Simulation summary

[r2SCAN] Hf4FeIr3 (space group I4/mmm), neutral Ir-on-Hf antisite, 32-atom cell: mean outward relaxation of the nearest neighbours around the defect = -0.008 Å, maximum host-atom displacement Δr_max = 0.278 Å
[HSE06] Cd2Zn2S3Se(11-20) (space group R3m), 8.0 Å thin film: mean nearest-neighbour (NN) spacing = 2.384 Å, film thickness (nucleus to nucleus) = 6.626 Å, minimum interatomic distance = 2.272 Å